CaHfZn17 (R3m)
functional: r2SCAN
mean net atomic charge of Ca from Bader analysis: 1.34 e
mean net atomic charge of Hf from Bader analysis: 1.46 e
mean net atomic charge of Zn from Bader analysis: -0.16 e